First-principles data

formula & space group & system & method & remark & result \\
\hline
m-hafnium dioxide & - & S_O-Hᵢ pair, O site with Hf coordination number 3 and average bond distance 2.08 Å, supercell moment 0 μB for charge +3, 1 μB for charge +2 & HISS & it has rearranged away from the named sites; a lower electronic state was found; one charge is never the lowest (negative U); such values missed their lab check & emission FWHM at 0 K for electron capture in charge state +3 0.61 eV \\
HfZrO4 & Pc & W on Hf's site next to interstitial H, net spin 2 μB at charge +1 and 1 μB at charge 0, in a metastable form at charge 0 & DD-r²SCAN & a lower electronic state was found; the host also self-traps holes; such values missed their lab check & emission FWHM at 0 K for hole capture in charge state 0 0.51 eV \\
hexagonal lanthanum(III) oxide & #164 & point defect Sn_La, N↑ − N↓ equivalent to 0 μB at q = +1 and 1 μB at q = 0, higher-lying local minimum at q = +1 & HSE & one charge is never the lowest (negative U); such values missed their lab check & emission FWHM at 0 K for electron capture in charge state +1 0.52 eV \\
wurtzite aluminium nitride & #186 & Ga_Al-V_N pair, total spin moment of 1 μB in the +2 charge state and 0 μB in the +1 charge state & r²SCAN & such values missed their lab check & emission FWHM at 0 K for electron capture in charge state +2 0.52 eV \\
4H-carborundum & - & Ti_Si-Hᵢ pair, Si site with quasi-cubic stacking, spin magnetic moments of 1 μB in the 0 charge state and 0 μB in the -1 charge state, with the 0 state in a metastable atomic configuration & r²SCAN & one charge is never the lowest (negative U); such values missed their lab check & emission FWHM at 0 K for electron capture in charge state 0 0.40 eV \\
α-quartz silicon dioxide & - & Al_Si-C_Si pair, total spin moment of 2 μB in the +1 charge state and 1 μB in the 0 charge state & HISS & such values missed their lab check & emission FWHM at 0 K for electron capture in charge state +1 0.78 eV \\
zinc-blende aluminium arsenide & - & point defect Al_As, total spin moment of 0 μB in the +4 charge state and 1 μB in the +3 charge state & HISS & one charge is never the lowest (negative U); such values missed their lab check & emission FWHM at 0 K for electron capture in charge state +4 0.23 eV \\
rutile GeO2 & P42/mnm & Ag on Ge's site, net spin 1 μB at charge 0 and 2 μB at charge -1 & HSE & such values missed their lab check & emission FWHM at 0 K for electron capture in charge state 0 0.65 eV \\
diamond cubic Si & Fd-3m & C on Si's site next to interstitial Fe, net spin 3 μB at charge +1 and 2 μB at charge 0, in a metastable form at charge +1 & r²SCAN & the pair isn't bound at some charges; such values missed their lab check & emission FWHM at 0 K for electron capture in charge state +1 0.12 eV \\
wurtzite GaN & P63mc & In on Ga's site next to a vacancy of Ga, net spin 3 μB at charge 0 and 2 μB at charge -1 & DD-r²SCAN & the spin is unsure; such values missed their lab check & emission FWHM at 0 K for electron capture in charge state 0 0.37 eV; emission FWHM at 0 K for hole capture in charge state -1 0.34 eV \\
monoclinic gallia & - & point defect Re_Ga, Ga site, CN = 6 (O), d_avg = 2.00 Å, M = 0 μB (q = +4), 1 μB (q = +3), metastable at q = +4 & HSE & such values missed their lab check & emission FWHM at 0 K for electron capture in charge state +4 0.52 eV \\
hexagonal boron nitride & - & point defect C_N, total spin moment of 1 μB in the 0 charge state and 0 μB in the -1 charge state & DD-r²SCAN & such values missed their lab check & emission FWHM at 0 K for electron capture in charge state 0 0.59 eV; emission FWHM at 0 K for hole capture in charge state -1 0.60 eV \\